We ran DFT-r2SCAN on Ag4InBi (F-43m) and found that its electrons per atom (filled shells, Bi 6s) is 1.9, its band centre from the Fermi level (filled shells, Bi 6s) is -10.79 eV, its electrons per atom (filled shells, Bi 6p) is 3.3 and its band centre from the Fermi level (filled shells, Bi 6p) is -3.12 eV.
We ran r2SCAN+rVV10 on CsRb2Ag2Cl7 (I4/mmm) and found that its electrons per atom (filled shells, Cl 3p) is 5.6 and its band centre from the Fermi level (filled shells, Cl 3p) is -2.22 eV.
When KTl2TaCl8 (P-1, #2) is calculated with r2SCAN+rVV10, the electrons per atom (filled shells, Cl 3p) is 5.4 and the band centre from the valence band top (filled shells, Cl 3p) is -2.61 eV.
We ran r2SCAN+U on K6CuSi2O8 (P-1, #2) and found that its electrons per atom (filled shells, O 2p) is 5.2 and its band centre from the valence band top (filled shells, O 2p) is -2.33 eV.
When Mg2ZrTa3N6 (C2/m) is calculated with DFT-r2SCAN, the electrons per atom (filled shells, Zr 4d) is 2.5, the band centre from the Fermi level (filled shells, Zr 4d) is -4.57 eV, the electrons per atom (filled shells, Ta 5d) is 3.2, the band centre from the Fermi level (filled shells, Ta 5d) is -4.44 eV, the electrons per atom (filled shells, N 2p) is 4.4 and the band centre from the Fermi level (filled shells, N 2p) is -5.31 eV.
We ran DFT-r2SCAN on MgVTeO6 (P-31c, #163) and found that its electrons per atom (filled shells, O 2p) is 5.0 and its band centre from the valence band top (filled shells, O 2p) is -4.07 eV.
When Nb2FeSi2 (C2/m, #12) is calculated with DFT-r2SCAN, the electrons per atom (filled shells, Nb 4d) is 4.4, the band centre from the Fermi level (filled shells, Nb 4d) is -2.64 eV, the electrons per atom (filled shells, Fe 3d) is 7.0, the band centre from the Fermi level (filled shells, Fe 3d) is -2.13 eV, the electrons per atom (filled shells, Si 3p) is 2.9 and the band centre from the Fermi level (filled shells, Si 3p) is -4.05 eV.
We ran DFT-r2SCAN on TlBa2BiO6 (C2/m, #12) and found that its electrons per atom (filled shells, Bi 6s) is 1.0, its band centre from the valence band top (filled shells, Bi 6s) is -8.54 eV, its electrons per atom (filled shells, Bi 6p) is 1.2, its band centre from the valence band top (filled shells, Bi 6p) is -3.68 eV, its electrons per atom (filled shells, O 2p) is 5.1 and its band centre from the valence band top (filled shells, O 2p) is -1.51 eV.